DFT results

the aqueous cleavage of the Al-N bond of AlCl2(H2O)-NHAl(OH)2(H2O) (a cluster model of AlN) by F⁻, 3 further explicit waters, etchant at 1 mol/L, a path on which the metal first binds the new group by r2SCAN-D4/SMD//B3LYP-D4 (remark: this method missed its lab check; includes the metal's uptake of water; the metal may hold too few waters; forms with a further bridge, which can be much lower, were left out) → ΔG of the reactant complex vs. separated reactants (25 °C) -27.3 kJ mol⁻¹, ΔG‡(TS1) relative to separated reactants (Al–F formation + 2 H transfers, 25 °C) 2.7 kJ mol⁻¹, relative free energy of the pre-cleavage intermediate carrying a new non-aqua ligand on the metal (25 °C, sum of isolated reactants set to zero) -48.7 kJ mol⁻¹, ΔG(isolated reactants → transition state 2) for cleavage of the Al–N bond at 25 °C 2.7 kJ mol⁻¹, Gibbs free energy of the product complex relative to the separated reactants at 25 °C -77.4 kJ mol⁻¹
breaking of the Si-N bond in a cluster model of SiCN, Si(CH3)(OH)2-NHSiH3, on reaction with H2PO4⁻ in the aqueous phase, 3 additional explicit water molecules, 1 M etchant, associative mechanism by ωB97M-V/C-PCM//B3LYP-D4 (remark: this method missed its lab check) → ΔG of the reactant complex vs. separated reactants (25 °C) 7.4 kJ mol⁻¹, G(TS1) − G(separated reactants) for Si–O formation at 25 °C 70.8 kJ mol⁻¹, Gibbs free energy of the intermediate (adduct) relative to the separated reactants at 25 °C 17.4 kJ mol⁻¹, ΔG(isolated reactants → transition state 2) for cleavage of the Si–N bond at 25 °C 23.2 kJ mol⁻¹, Gibbs free energy of the product complex relative to the separated reactants at 25 °C -7.3 kJ mol⁻¹
oxidation of the Ge–Si bond in SiGe (modeled as a GeH3-SiH3 cluster) by H2O2 together with F⁻ in aqueous solution, stepwise oxidation mechanism, with 3 additional explicit waters, etchant as a preformed complex at 1 M by r2SCAN-D4/SMD//B3LYP-D4 (remark: this method missed its lab check) → ΔG of the reactant complex vs. separated reactants (25 °C) 25.0 kJ mol⁻¹, G(TS1) − G(separated reactants) for Si–F formation at 25 °C 49.3 kJ mol⁻¹, relative Gibbs free energy of Int1 (bond unbroken, 25 °C, separated reactants = 0) 41.6 kJ mol⁻¹, ΔG of IM2 relative to isolated reactants at 25 °C (bond broken, vacated site empty) 57.8 kJ mol⁻¹, Gibbs energy of the third intermediate relative to the separated reactants, with the bond broken and nothing in its place, 25 °C 50.8 kJ mol⁻¹, Gibbs energy of the fourth transition state relative to the separated reactants (Ge-O forms and O-O breaks, 25 °C) 63.2 kJ/mol
the aqueous cleavage of the Si-N bond of Si(SiH3)2(NH2)-NHSiH3 (a cluster model of silicon-rich nitride) by H3PO4, 3 further explicit waters, etchant at 1 mol/L, associative path by LC-ωPBE-D3(BJ)/SMD//B3LYP-D4 (remark: this method missed its lab check) → ΔG of the reactant complex vs. separated reactants (25 °C) -4.4 kJ mol⁻¹, ΔG(INT1, adduct) at 25 °C relative to separated reactants -22.5 kJ mol⁻¹, G(TS2) − G(separated reactants) for H transfer at 25 °C -12.3 kJ mol⁻¹, relative free energy at 25 °C of the adduct formed as the second intermediate, with the sum of the isolated reactants set to zero -33.6 kJ mol⁻¹, Gibbs free energy of the product complex relative to the separated reactants at 25 °C -19.7 kJ mol⁻¹
cleavage of Ge-O in Ge(OH)F2-OSiH3 by aqueous H2O2, keeping the H2O2 O-O bond, cluster model of the SiGe oxide, 3 additional explicit water molecules, 1 M etchant, associative mechanism by LC-ωPBE-D3(BJ)/SMD//B3LYP-D4 (remark: this method missed its lab check) → ΔG of the reactant complex vs. separated reactants (25 °C) 25.2 kJ mol⁻¹, ΔG(INT1, adduct) at 25 °C relative to separated reactants 16.7 kJ mol⁻¹, relative free energy at 25 °C of the adduct formed as the second intermediate, with the sum of the isolated reactants set to zero 16.4 kJ mol⁻¹, ΔG(isolated reactants → TS3) at 25 °C with the Ge-O bond forming in TS3 34.3 kJ mol⁻¹, relative free energy ΔG of the adduct INT3 at 25 °C with the separated reactants as reference 20.7 kJ mol⁻¹, Gibbs free energy of the fourth transition state (H transfer) relative to the separated reactants at 25 °C 28.9 kJ mol⁻¹
breaking by water, helped by NH3, of the Si-Si bond of an edge SiH2-Si on a ten-atom silicon cage capped with H (a (100)-face cluster model of silicon), in aqueous solution, 3 additional explicit water molecules, 1 M etchant, direct pathway without adduct formation by r2SCAN-D4/SMD//B3LYP-D4 (remark: this method missed its lab check) → ΔG of the reactant complex vs. separated reactants (25 °C) 28.3 kJ mol⁻¹, free energy of the first transition state (Si–O bond formation, Si–Si bond breaking and hydrogen transfer) with respect to the isolated reactants at 25 °C 68.1 kJ mol⁻¹, G(intermediate) − G(separated reactants) at 25 °C (bond broken, new group on the center) 53.2 kJ mol⁻¹, G(TS2) − G(separated reactants) for H transfer at 25 °C 51.4 kJ mol⁻¹, Gibbs free energy of the product complex relative to the separated reactants at 25 °C -25.7 kJ mol⁻¹
aqueous cleavage of the Ti-N bond of Ti(OH)3-NHTi(OH)3 (a cluster model of the oxidised surface of a nitride of Ti) by HF2⁻ with NH4⁺, via initial addition of the incoming ligand to the metal, 1 M etchant as a preformed complex, 3 added explicit waters by ωB97M-V/C-PCM//B3LYP-D4 (remark: this method missed its lab check; includes the metal's uptake of water; the metal may hold too few waters; forms with a further bridge, which can be much lower, were left out) → ΔG of the reactant complex vs. separated reactants (25 °C) -32.9 kJ mol⁻¹, G(TS1) − G(separated reactants) for Ti–F formation at 25 °C -29.3 kJ mol⁻¹, Gibbs free energy at 25 °C of intermediate Int1 (after the metal binds a new ligand other than water, before bond cleavage) referenced to the infinitely separated reactants -78.6 kJ mol⁻¹, G_rel(TS2) at 25 °C (Ti–F bond making, isolated reactants = 0) -54.4 kJ mol⁻¹, ΔG(IM2) relative to isolated reactants (bond unbroken, new metal-bound group other than H₂O, T = 25 °C) -101.4 kJ mol⁻¹, Gibbs free energy of the product complex relative to the separated reactants at 25 °C -164.6 kJ mol⁻¹
aqueous oxidation of the Si-H bond of SiH(CH3)2-H (a cluster model of hydrogen-rich SiC or SiCO) by peracetic acid, one-step oxidation pathway at c_etchant = 1 M, model with 3 additional explicit H₂O by ωB97M-V/C-PCM//B3LYP-D4 (remark: this method missed its lab check) → ΔG of the reactant complex vs. separated reactants (25 °C) 33.1 kJ mol⁻¹, Gibbs free energy of the product complex relative to the separated reactants at 25 °C -411.9 kJ mol⁻¹